Calculated properties

1. P-3m1 CaCd2As2(0001) on Fm-3m Cs2ZrCl6(111): r2SCAN+rVV10 with HSE06 band edges valence offset (film less substrate) 4.29 eV, conduction offset (film less substrate) 0.270 eV
2. Ga3Ir on amorphous ZrO2: r²SCAN (remark: a learned potential made the glass) work function of the parted electrode 4.18 eV, unrelaxed work of separation 0.823 J/m²